formula, space group, case, observed, method, result
GaSe, "C2/m, No. 12", -, "GaSe (hexagonal, P63/mmc): density 5.03 g/cm³", r²SCAN+D3(BJ), density 4.917 g/cm³; mean distance to the nearest neighbour 2.452 Å; lattice constant a 10.10 Å; lattice constant b 3.776 Å; lattice constant c 5.477 Å; β of the conventional cell 105.9 °
TiPd2, "I4/mmm, No. 139", +3% uniaxial strain along [100], -, DFT-r2SCAN, "density of states within about 0.2 eV of the Fermi level 0.519 states/eV per atom; mean Fermi velocity 3.832 10⁵ m/s; uniaxial stress, positive in tension -1.276 GPa"
Y2Au2Sn, Immm, -, -, DFT-PBEsol, "density of states within about 0.2 eV of the Fermi level 0.691 states/eV per atom; Drude plasma energy (mean over directions) 4.264 eV; resistivity times mean free path, ρλ (mean over directions) 15.59 10⁻¹⁶ Ω m²"
Sc2GaAlN4, "I-4, No. 82", +2.4% biaxial strain in the (001) plane, -, DFT-r2SCAN, lattice constant a 4.812 Å; lattice constant c 8.786 Å; density 3.962 g/cm³; mean distance to the nearest neighbour 1.970 Å; shortest distance from Ga to its first shell of neighbours 1.982 Å; longest distance from Ga to its first shell of neighbours 1.982 Å